We ran PBEsol on CoNiSi2 in Pmn2_1, orthorhombic ((100)-plane biaxial strain: -1.5%) and found that its cell length a is 3.225 Å, its unit-cell parameter b is 5.088 Å, its unit-cell edge length c is 5.634 Å, its ρ is 6.243 g/cm3, its mean NN distance is 2.251 Å and its shortest bond length from Si to its first coordination sphere is 2.237 Å.
When In5Al3P4As4 in Cm, monoclinic is calculated with PBE+D3(BJ), the m_e* is 0.07 mₑ.